First-principles data

| crystal | system | method | remark | net molecular charge (Bader) [e] | molecular bond distance d_mol [Å] | maximum displacement magnitude among the glass matrix atoms [Å] | strain energy of the glass network [eV] |
|---|---|---|---|---|---|---|---|
| non-crystalline SiO2 | one Cl2 molecule, at one cell's bottleneck, in a ring of 7 Si and 7 O atoms, centred 2.2 Å from the nearest atom of the undisturbed glass, closest contact Cl to O 2.79 Å, at the transition state | r²SCAN+rVV10 | a learned potential made the glass | 0.00 | 1.970 | 0.72 | 0.80 |